Simulation summary

With r²SCAN+rVV10, we obtain for monoclinic (P21/c) HfO2 with N on 3.12% of the anion sites and F on 3.12% of the anion sites (fully relaxed Hf32O60N2F2 supercell) an εr^S (static, mean) of 17.1, a minimum principal value of the static relative permittivity tensor at fixed strain of 14.4, a middle principal static relative permittivity at fixed strain of 18.0 and a largest principal static dielectric constant at fixed strain of 18.9.
With r²SCAN+rVV10, we obtain for a (001) superlattice of anatase TiO2 and ZrO2 (3 and 1 cation planes in turn, stress-free, space group C2, the ideal anatase cell's axes a ≤ b) (remark: not checked against measurements; its symmetry isn't settled) a mean polar displacement Δ_Ti along a of 0.020 Å, a b component of the average Ti polar displacement of 0.020 Å and a site-averaged Ti polar displacement δc of 0.000 Å.
Calculations on B on Al's site next to interstitial H in wurtzite AlN in P63mc (charge +1, Cs symmetry) with r²SCAN yield a H-N bond distance at the defect site of 1.011 Å, a d(H···N) from the defect H to the closest acceptor it faces of 2.351 Å, an average distance between the defect B atom and 3 neighboring N atoms of 1.529 Å and a net spin magnetic moment of 0 μ_B.
With B3LYP-D4/C-PCM, we obtain for the third transition state in the aqueous cleavage of the Si-Si bond of Si(AsH2)(SiH3)(OH)-SiH3 (a cluster model of silicon with arsenic) by OH⁻ (3 further explicit waters, etchant at 1 mol/L, associative path; at this point: H transfer) a d(Si–Si) for the bond to the leaving group of 4.052 Å and a magnitude of the imaginary vibrational frequency of 1041 1/cm.
Calculations on gaseous TaO(NH2) (name: amidooxotantalum) with ωB97M-V//ωB97X-D3(BJ) (remark: not checked against measurements; spin-contaminated) yield a vertical ionization potential of 7.37 eV, an IE_ad of 7.28 eV, an electron affinity (vertical) of 0.81 eV, an AEA of 1.00 eV and an anion vertical electron detachment energy (VEDE) of 1.27 eV.
Calculations on the dissociation of adsorbed CH2OH into adsorbed CHOH and H on Co(0001) with rev-vdW-DF2 (remark: this method missed its lab check) yield a forward barrier Ea,fwd, referenced to the adsorbed reactant of 0.42 eV.
Calculations on a lone Rh adatom on an Sn-doped Rh(111) surface (1/4 of top-layer sites substituted) with transition-state theory on PBEsol (remark: not checked against measurements; the added element's arrangement is assumed) yield a hopping rate per path in the easiest direction at 25 °C of 5.6e+06 s⁻¹, a hopping rate per path in the easiest direction at 100 °C of 6.9e+07 s⁻¹, a hopping rate per path in the easiest direction at 250 °C of 1.2e+09 s⁻¹ and a hopping rate per path in the easiest direction at 400 °C of 5.9e+09 s⁻¹.
With HSE, we obtain for O vacancy with 2 added F atoms near the amorphous Al2O3/amorphous InGaZnO4 interface (2.5 Å from interface 2 on the amorphous InGaZnO4 side) (remark: one site in one model; not checked against measurements) a total detachment energy of 2 F to free atoms at unchanged charge state 0 of 8.64 eV and a total binding energy with respect to 2 isolated F atoms (positive = stable), Fermi level at the a-InGaZnO4 conduction band edge of 8.64 eV.
With r²SCAN+rVV10 on r²SCAN geometries, we obtain for the recoil ejection of SiH2 from the surface of Si(111), with one H on each top Si atom, then modified (added H: 10.4 per nm²) (SiH2 with 2 Si-Si bonds to the surface given a translational kick straight out along the normal, its Si starting 1.48 Å under the highest atom, in a 1.15 nm² cell at 0 K) (remark: the same calculation in r2SCAN missed its lab check on differences between elements' cohesive energies) a frozen-geometry removal energy E_rem of neutral SiH2 of 5.50 eV.
With PBEsol + Boltzmann transport with a constant mean free path, we obtain for CsCl-type LiAg in Pm-3m (r2SCAN structure) (remark: the same calculation in r2SCAN missed its lab check) a Hall carrier density at 295 K from the absolute value of the average Hall coefficient of 5.03 ×10²² cm⁻³ and a carrier Hall mobility normalised to a mean free path of 1 nm at 295 K of 1.28 cm²/(V s).
With rev-vdW-DF2, we obtain for Al(CH3CH(CH2)CH3)I2(ad) dissociation to AlI2(ad) + CH3CH(CH2)CH3(ad) over Al3Ti(110) (Al termination) an Al–C distance in the transition state, breaking bond of 2.20 Å, an abs(ν_imag) at the TS, rigid slab of 28 1/cm, a q_ads(TS), net Bader charge of -1.20 e and a ZPE correction to Ea,fwd of -0.03 eV.
With transition-state theory on rev-vdW-DF2//r²SCAN+rVV10, we obtain for the reaction In (adatom) + Si (top layer) → In (top layer) + Si (adatom) (an adatom's exchange into the top layer) on clean strained-Si (001) surface (2×1, −1.5% in-plane strain) (2.29 nm² supercell) (remark: not checked against measurements) a decadic logarithm of the kinetic constant for passing over the barrier, k in s⁻¹, at 400 °C of -0.1, a decadic logarithm of the kinetic constant for passing over the barrier, k in s⁻¹, at 600 °C of 2.8, a decadic logarithm of the kinetic constant for passing over the barrier, k in s⁻¹, at 800 °C of 4.6 and a decadic logarithm of the kinetic constant for passing over the barrier, k in s⁻¹, at 1000 °C of 5.9.
Calculations on a Ti atom (bonded to 4 Cl, and to O of the surface) of intact adsorbed TiCl4 on OH-terminated amorphous InGaZnO4 (6.9 OH nm⁻²) (areal coverage of 0.86 per square nanometer) with r²SCAN on r²SCAN+rVV10 geometries (remark: one small patch, and a learned potential made the glass; the surface is metastable, as it has a lower form; a bond of the surface opens) yield a ground-state q_Bader(Ti) of 2.07 e.
With ωB97M-V/SMD//B3LYP-D4, we obtain for the hydrolytic cleavage of the Si–N bond of Si(OH)2-NH in the cyclic silicon nitride cluster Si(OH)2NH(SiH2NH)2 by aqueous acid (H3O⁺) (3 extra explicit H2O, [etchant] = 1 M, associative alternative to the lowest pathway found) (remark: this method missed its lab check; ωB97M-V's Si-N barriers are far below those from measured etch rates) a free energy of activation ΔG_act (25 °C, max. rise from reactants or any prior minimum) of 45.0 kJ mol⁻¹.
Calculations on interstitial O in amorphous Ga-Zn oxide (Ga:Zn = 1:1) (at a site where it rests at charge 0 as a peroxide ion, with O bonded to Ga at 1.91 Å, Zn at 2.00 Å, and O bonded to Ga at 1.89 Å, Zn at 2.32 Å) with HSE (remark: a learned potential made the glass; not checked against measurements, and a related check on crystals missed; a single hole may be bound too weakly; one site in one model; a lower form of another sort isn't counted) yield an effective correlation energy U of -1.16 eV.
Calculations on the polar Pca2₁ phase of ZrO2 with 6.25 cat.% Ni and compensating vacancies on 3.12% of O sites (0 GPa, one Zr30Ni2O62 quasirandom supercell, spatially uniform +P to −P switching, tetragonal pathway) with LDA (remark: the same calculation in r2SCAN+rVV10 missed its lab check; real films switch at far lower fields) yield an intrinsic Ec from the steepest slope of the path (forward) of 8.1 MV/cm and an Ec,int from the path's maximum slope, backward direction of 6.5 MV/cm.
Calculations on H2O adsorbed on a full inhibitor layer of (dimethylamino)trimethylsilane (bound by SiMe3(NMe2) → SiC5H14N* + ½ H2; 1.8 per nm²) on clean Pt(111) (surface cell area 1.67 nm²) with r²SCAN+rVV10 yield a nearest-neighbor distance from the molecule's H to surface Pt of 2.64 Å and a total Bader charge of the adsorbed molecule of -0.05 e.
With binary-encounter-Bethe (BEB) theory on Hartree-Fock orbitals with an ωB97M-V threshold, we obtain for gaseous Ta(OEt)4 (name: tetraethoxotantalum) (remark: not checked against measurements; Hartree-Fock's electronic state may differ from DFT's) a peak electron-impact total ionization cross section (TICS) of 31.2 Å² and an electron energy at the ionization cross section maximum of 82 eV.
With r²SCAN+rVV10, we obtain for one Kr atom in amorphous SiC:H dielectric whose H atomic fraction is 42% (represented by Si40C44H60) (static geometry at the minimum-energy site of one simulation cell, centre 2.23 Å from the closest atom of the guest-free glass, closest contact Kr···H = 2.48 Å) (remark: the glass is a bond-switching model) a q_Bader(Kr) of 0.00 e, a largest atomic displacement u_max (glass atoms only) of 0.25 Å and a glass strain energy of 0.11 eV.
With scalar-relativistic r²SCAN, we obtain for the Sb–Pb pair (neutral atoms, isolated) (lowest state found, E_int/Vnn, with Vnn the nuclear repulsion energy) (remark: not checked against measurements; lacks spin-orbit coupling, which matters here) a Coulomb screening factor for atoms 2 Å apart of 9.89e-05, a Coulomb screening factor for atoms 2.2 Å apart of -1.32e-05 and a Coulomb screening factor for atoms 2.4 Å apart of -6.51e-05.
Calculations on a Ga atom (bonded to 4 O and 1 H; to 5 O without the defect; 1.75 Å from the defect) at an O vacancy holding one H (charge +1; as H on metal; the missing O was bonded to 3 Ga; nearest metals Ga at 1.8 Å, Ga at 1.8 Å, Ga at 2.2 Å, Ga at 3.5 Å and Ga at 3.9 Å) in amorphous In-Ga-O with In:Ga = 1:5 with LAK on r²SCAN geometries (remark: such values missed their lab check; a learned potential made the glass) yield a ⁷¹Ga NMR quadrupolar coupling parameter C_Q of -23.5 MHz.
Calculations on the gas-phase dissociative ionization e⁻ + Hf(OMe)4(NCMe) → Hf(OMe)3(NCMe)⁺ + OCH3 + 2 e⁻ (NCMe: acetonitrile) with ωB97M-V//ωB97X-D3(BJ) (remark: not checked against measurements) yield a 0 K thermochemical limit for the reaction of 8.84 eV.
With r²SCAN-D4//ωB97X-D3(BJ), we obtain for the gas-phase ion-pair formation e⁻ + Rh(EtCp)(C2H4) → Rh(EtCp)⁻ + C2H4⁺ + e⁻ (remark: not checked against measurements) a 0 K thermochemical limit for the reaction of 11.54 eV.
Calculations on near-interfacial H_i defect in an a-Al2O3/a-InGaZn4O7 stack (3.9 Å from interface 1 in a-Al2O3, bonded to 1 O for q = +1 and to 2 Al for q = -1) with HISS (remark: one site in one model; shallow levels aren't counted) yield a stable defect charge from VBM to CBM of amorphous InGaZn4O7 of 1 e.